Computed values

[revTPSS] TaOs2Al (No. 225), gallium on the aluminum site (Ga_Al), substitution level 1/8 (remark: doubtful: it includes the strain energy of another functional's geometry): substitution energy = 0.8 eV
[DFT-r2SCAN] PbCdTe2 (No. 160), indium on the cadmium site (In_Cd), substitution level 1/7 (remark: doubtful: it includes the strain energy of another functional's geometry): substitution energy = 0.2 eV
[DFT-PBEsol] ruthenia (No. 136), tin on the ruthenium site (Sn_Ru), substitution level 1/8: substitution energy = -1.0 eV
[DFT-PBE] ordered Ge0.25Si0.75 (No. 156), phosphorus on the germanium site (P_Ge), -1.5% biaxial strain in the (0001) plane, 1/9 doping: substitution energy = 0.2 eV
[PET-OMat-S (machine-learned potential)] theta-aluminum(III) oxide, cerium on the aluminum site (Ce_Al) (4-fold site), substitution level 1/12: substitution energy = 1.7 eV
[DFT-PBEsol] ordered Sn0.5Ge0.3Si0.2 (No. 8), antimony on the tin site (Sb_Sn) (next to 4 Sn), substitution level 1/15: substitution energy = 0.3 eV
[DFT-PBE] Pb2ZrTiO6 (Pm), F substituting for O (next to 1 Zr), 1 in 18: substitution energy = -0.2 eV
[PET-MAD-S 1.6 (machine-learned potential)] MoP (P-6m2), Sb substituting for P, under +2% of biaxial strain in the (0001) plane, 1 in 18: substitution energy = 2.5 eV